First-principles data

| compound | space group | method | resistivity times mean free path along worst axis [×10⁻¹⁶ Ω m²] |
|---|---|---|---|
| Pt2Si (diplatinum silicide) | #139 | r2SCAN | 16.9 |